DFT results

According to HSE06, a Ni-for-Ti substitution (Ni_Ti) in rutile (titanium(IV) oxide) (charge +1, spin 1/2, about C1 symmetry, nucleus: Ti with 6 O at 1.82 to 2.24 Å, 2.24 Å from the atom with the most spin) (remark: hardly checked against measurements for such a metal; this charge is never the stable one; the ground state is unsure) has an isotropic ⁴⁷Ti hyperfine coupling a of 2.03 MHz and an axial ⁴⁷Ti hyperfine coupling b (A∥ = a + 2b) of -0.08 MHz.